## WSSe in #187
rev-vdW-DF2 results
lowest zone-center optical phonon frequency (negative if imaginary): 18.48 1/cm

## BaCuSnTe4 in #82
PET-OMat-S (machine-learned potential) results
lowest zone-center optical phonon frequency (negative if imaginary): -42.08 1/cm

## MoSSe in #187, -1% biaxial strain parallel to (0001)
PBE+D3(BJ) results
lowest zone-center optical phonon frequency (negative if imaginary): 34.77 1/cm

## ordered Sc0.5In0.5N in #166, under 2 GPa
DFT-PBE results
lowest zone-center optical phonon frequency (negative if imaginary): 128.1 1/cm

## ordered Sc0.8Al0.2N in #166
PET-OMAD-S (machine-learned potential) results
lowest zone-center optical phonon frequency (negative if imaginary): 126.6 1/cm

## cuprite (Cu2O), [001] axis strained uniaxially by -1.5%
DFT-PBE results
lowest zone-center optical phonon frequency (negative if imaginary): 64.85 1/cm

## ordered AlP0.25Sb0.75 in #25
PET-OMat-S (machine-learned potential) results
lowest zone-center optical phonon frequency (negative if imaginary): 59.08 1/cm

## Fe2Pt2PdNi3 in Pmm2
PET-OMat-S (machine-learned potential) results
lowest zone-center optical phonon frequency (negative if imaginary): 90.45 1/cm